DFT results

We ran r2SCAN+SOC on the C_B defect in orthorhombic Ni₂PdB (Cmcm) (1 in every 6 substituted) (remark: doubtful: it includes the strain energy of another functional's geometry) and found that its substitution energy E_sub is 1.7 eV.
We ran LDA on the Ir_Cr defect in C15 Cr₂Nb (1 in every 16 substituted) (remark: doubtful: it includes the strain energy of another functional's geometry) and found that its substitution energy E_sub is -0.9 eV.
When the Pb_Tl defect in rhombohedral TlSr₂SbO₆ (R3̄) (1 in every 4 substituted) is calculated with HSE06, the substitution energy E_sub is -0.1 eV.
When La substituting for Y in YTaN2 (Pnma) (1 in 8) is calculated with r2SCAN+D3(BJ), the substitution energy E_sub is 1.2 eV.
When the N_O defect in cubic WNiSrRaO₆ (F4̄3m) (1 in every 24 substituted) is calculated with HSE06 (remark: not the ground state; doubtful: it includes the strain energy of another functional's geometry), the substitution energy E_sub is 5.6 eV.
We ran PBEsol on the Pb_Sn defect (site 1 of 2) in orthorhombic ordered Sn₀.₂₅Si₀.₂₅Ge₀.₅ (Pmc2₁) (1 in every 8 substituted) and found that its substitution energy E_sub is 0.6 eV.
When Cr substituting for Mn in MnFeSn4 (I422) (1 in 4) is calculated with r2SCAN+rVV10, the substitution energy E_sub is 0.4 eV.
When the Se_Cl defect (site 2 of 2) in rhombohedral In₂LaKCl₆ (R3) (1 in every 18 substituted) is calculated with HSE06 (remark: doubtful: it includes the strain energy of another functional's geometry), the substitution energy E_sub is 2.1 eV.
We ran BEEF-vdW on Te substituting for Cl (site 1 of 3) in Ru2Cl5Br (Amm2) (1 in 20) (remark: doubtful: it includes the strain energy of another functional's geometry) and found that its substitution energy E_sub is 1.0 eV.
When the Al_Ga defect in tetragonal GaSiTe₄ (I4̄) (1 in every 8 substituted) is calculated with HSE06, the substitution energy E_sub is -0.3 eV.
When the Sc_Mg defect (4-fold site) in tetragonal magnesium boron nitride (P4/mmm) (1 in every 24 substituted) is calculated with PBEsol, the substitution energy E_sub is -1.8 eV.
When the Cu_Ni defect (next to 8 Al, 4 Ir, 1 Ni and 1 Pt) in monoclinic Al₄Ni₂PtIr (Cm) (1 in every 8 substituted) is calculated with SCAN+rVV10 (remark: doubtful: it includes the strain energy of another functional's geometry), the substitution energy E_sub is 0.7 eV.
When the Cd_In defect (site 1 of 3) in orthorhombic GaIn₅Sb₆ (Pmm2) (1 in every 20 substituted) is calculated with HSE06 (remark: doubtful: it includes the strain energy of another functional's geometry), the substitution energy E_sub is 0.5 eV.
We ran HSE06 on the Ti_Sc defect in orthorhombic scandium oxyfluoride (Fddd) (1 in every 8 substituted) (remark: doubtful: it includes the strain energy of another functional's geometry) and found that its substitution energy E_sub is 1.9 eV.
When the Zn_In defect (8-fold site) in rhombohedral In₄Y₃ (R3̄) (1 in every 16 substituted) is calculated with HSE06, the substitution energy E_sub is 0.2 eV.
When In substituting for Al in A15 Mo3Al (Pm-3n) (1 in 8) is calculated with PBEsol, the substitution energy E_sub is 1.6 eV.
When the Si_Sb defect in tetragonal Na₂FrSbS₄ (I4̄2m) (1 in every 4 substituted) is calculated with r2SCAN, the substitution energy E_sub is -0.6 eV.
When the Al_Ge defect (next to 4 Ir and 5 Ni) in orthorhombic Ni₃IrGe₂ (Pmc2₁) (1 in every 8 substituted) is calculated with PET-OMat-S (machine-learned potential), the substitution energy E_sub is -0.9 eV.
We ran HSE06 on the Al_Zn defect (3-fold site) in triclinic Zn₃RhCa₃ (P1̄) (1 in every 12 substituted) and found that its substitution energy E_sub is -0.6 eV.
We ran r2SCAN on the Lu_Ca defect in orthorhombic ZnCaO₂ (Pnma) (1 in every 8 substituted) and found that its substitution energy E_sub is 0.2 eV.
We ran r2SCAN+rVV10 on Si substituting for As in RbNaPtAs2 (Cmcm) (1 in 16) and found that its substitution energy E_sub is 0.6 eV.
When Se substituting for B (site 1 of 4) in Fe5NiB6 (Amm2) (1 in 18) is calculated with N12 (remark: doubtful: it includes the strain energy of another functional's geometry), the substitution energy E_sub is 3.3 eV.
We ran HSE06 on the F_N defect in delta′-dititanium nitride (1 in every 10 substituted) and found that its substitution energy E_sub is 1.6 eV.
We ran r2SCAN+rVV10 on Cu substituting for Rh (site 1 of 2) in Rh3Co13 (P-6m2) (1 in 9) (remark: doubtful: it includes the strain energy of another functional's geometry) and found that its substitution energy E_sub is 0.5 eV.
We ran SOGGA11 on the Fe_Al defect (next to 8 Al, 1 Cu, 2 Ti and 1 W) in orthorhombic Al₈CuWTi₂ (Amm2) (1 in every 24 substituted) (remark: doubtful: it includes the strain energy of another functional's geometry) and found that its substitution energy E_sub is -0.2 eV.
We ran PBEsol on the Te_As defect (next to 3 Al and 1 In) in monoclinic Al₃In₅As₂Sb₆ (Pm) (1 in every 4 substituted) (remark: doubtful) and found that its substitution energy E_sub is 0.3 eV.
When the C_Se defect in tetragonal CZTSe (I4̄2m) (1 in every 16 substituted) is calculated with MACE-MPA-0+D3(BJ) (machine-learned potential), the substitution energy E_sub is 3.4 eV.
We ran HSE06 on the Ag_Cu defect in monoclinic Cu₂Au₄Sr₃ (C2/m) (1 in every 6 substituted) and found that its substitution energy E_sub is -0.1 eV.
When W substituting for Sn (site 1 of 2) in SnS2 (R-3m) (1 in 12) is calculated with PET-OMAD-S (machine-learned potential) (remark: doubtful: it includes the strain energy of another functional's geometry), the substitution energy E_sub is 0.1 eV.
We ran PBEsol on the Si_Pd defect in trigonal PdTiGe (P31m) (1 in every 9 substituted) and found that its substitution energy E_sub is 1.5 eV.
When N substituting for C in TiCrC2 (P63/mmc) (1 in 16) is calculated with MACE-MPA-0 (machine-learned potential) (remark: doubtful: it relaxed to a cell whose proportions differ from the given one's by over 8%), the substitution energy E_sub is -1.7 eV.
When the Ge_Mn defect in τ-manganese aluminum (P4/mmm) (1 in every 16 substituted) is calculated with MACE-MPA-0 (machine-learned potential) (remark: doubtful: it relaxed to a cell whose proportions differ from the given one's by over 8%), the substitution energy E_sub is 1.1 eV.